Within DFT (PBEsol), MnP-type NiSi in Pnma is found to have a net magnetization of 0.00 μ_B/atom.
Hg2 O4 S1 in P2/c, monoclinic was studied in r2SCAN meta-GGA, where its net magnetization equals 0.00 μ_B/atom.
Ga4Al2SbAs5 in P3m1 was studied in r2SCAN+rVV10, where its shear modulus equals 43 GPa and its Young's modulus equals 108 GPa.
Ca2Si in Fm-3m was studied in the study of doping limits (r2SCAN, against HSE06's band edges), where its p-type doping limit above the VBM equals 0.53 eV and its n-type dopability limit below the conduction-band minimum (CBM) equals -1.13 eV.
Within r2SCAN meta-GGA, the (110) surface of LiBTeO5 in P21/c is found to have an E_vac − E_VBM of 7.35 eV.
Within r2SCAN meta-GGA, K2 Mg5 O30 Sb8 Sr2 Ti1 in P3, trigonal is found to have a mass density of 4.92 g cm⁻³, an energy relative to the most stable decomposition products of 32 meV per atom and a cohesive energy of the solid of 4.76 eV per atom.
Within r2SCAN meta-GGA, Fe1 Os1 Si1 Ti1 in F4̄3m, cubic is found to have a mass density of 10.66 g cm⁻³ and a cohesive energy of the solid of 6.13 eV per atom.
Within r2SCAN meta-GGA, Ni3Rh2AgGa4Bi in P4/nmm is found to have an incompressibility of 130 GPa.
Bi3 Pt2 in R3̄, rhombohedral was studied in r2SCAN meta-GGA, where its net magnetization equals 0.00 μ_B/atom.
Within r2SCAN+rVV10, ordered SnSe₀.₇₅S₀.₂₅ in R3̄m, rhombohedral is found to have a formation enthalpy of -0.42 eV per atom.
Ba3 Pd2 Te1 in Pmmn, orthorhombic was studied in r2SCAN+rVV10, where its cell volume per atom equals 34.9 Å³ per atom.
The (001) surface of Au9Ti24N16 in Cm was studied in r2SCAN meta-GGA (remark: on the Au2Ti side of (001), with the saddle 0.27 eV below the gas), where its kinetic barrier to dissociative adsorption of H₂O gas with the r2SCAN meta-GGA equals 0.00 eV.